Task: estimate the r²SCAN+rVV10 result for Y3SbAs2 (Immm).
Answer: As NQCC (absolute value) 12.7 MHz and highest NQR transition frequency for As 6.42 MHz

Task: estimate the DFT (r2SCAN) result for CeHO (R-3m).
Answer: H NQCC (absolute value) 0.0048 MHz and highest NQR transition frequency for H 0.0044 MHz

Q: What does DFT (r2SCAN) give for EuMg2Cu9 (P6_3/mmc)?
A: The Mg NQCC (absolute value) is 0.382 MHz and the highest NQR transition frequency for Mg is 0.115 MHz.

Q: What does r²SCAN+rVV10 give for La8As3Se4S (R-3m)?
A: The S NQCC (absolute value) is 0.887 MHz and the highest NQR transition frequency for S is 0.443 MHz.

Task: estimate the DFT (r2SCAN) result for Mg7Zn2Ga2 (C2/m).
Answer: Ga NQCC (absolute value) 18.3 MHz and highest NQR transition frequency for Ga 9.42 MHz

Q: What does DFT (r2SCAN) give for Pt9ZnAl2 (P4/mmm)?
A: The Al NQCC (absolute value) is 0.406 MHz and the highest NQR transition frequency for Al is 0.122 MHz.

Q: What does DFT (r2SCAN) give for CaLa5Ga3 (P6_3/mcm)?
A: The Ga NQCC (absolute value) is 4.07 MHz and the highest NQR transition frequency for Ga is 2.34 MHz.

Task: estimate the DFT (r2SCAN) result for ZrMn2Al5 (I4/mmm).
Answer: Mn NQCC (absolute value) 22.3 MHz and highest NQR transition frequency for Mn 6.68 MHz

Task: estimate the DFT (r2SCAN) result for Al2S3 (R-3c).
Answer: S NQCC (absolute value) 7.24 MHz and highest NQR transition frequency for S 3.77 MHz

Task: estimate the DFT (r2SCAN) result for orthorhombic CsAlH4.
Answer: Al NQCC (absolute value) 1.80 MHz and highest NQR transition frequency for Al 0.531 MHz

Task: estimate the r²SCAN+rVV10 result for CaZrBi2 (R-3m).
Answer: Zr NQCC (absolute value) 11.6 MHz, highest NQR transition frequency for Zr 3.48 MHz, EFG Vzz (Bi) -7.82 ×10²¹ V/m², EFG asymmetry (Bi) 0.00, Bi NQCC (absolute value) 79.8 MHz and highest NQR transition frequency for Bi 13.3 MHz

Q: What does r²SCAN+rVV10 give for Cs2LiHfSb2 (Ibam)?
A: The Li NQCC (absolute value) is 0.081 MHz, the highest NQR transition frequency for Li is 0.045 MHz, the EFG Vzz (Hf) is -20.6 ×10²¹ V/m², the EFG asymmetry (Hf) is 0.48, the Hf NQCC (absolute value) is 1675 MHz and the highest NQR transition frequency for Hf is 350 MHz.

Q: What does DFT (r2SCAN) give for Ba2LaAg5O6 (C2/m)?
A: The La NQCC (absolute value) is 44.1 MHz and the highest NQR transition frequency for La is 9.42 MHz.

Q: What does DFT (r2SCAN) give for Ti2TaMo3 (Cmmm)?
A: The Ta NQCC (absolute value) is 254 MHz and the highest NQR transition frequency for Ta is 53.7 MHz.

Task: estimate the r²SCAN+rVV10 result for BaHfSe3 (P63/mmc).
Answer: Hf NQCC (absolute value) 1064 MHz, highest NQR transition frequency for Hf 228 MHz, EFG Vzz (Se) -3.64 ×10²¹ V/m² and EFG asymmetry (Se) 0.29

Q: What does r²SCAN+U+rVV10 give for CaCo4(TeO3)4Cl2 (C2/c)?
A: The Cl NQCC (absolute value) is 10.1 MHz and the highest NQR transition frequency for Cl is 5.62 MHz.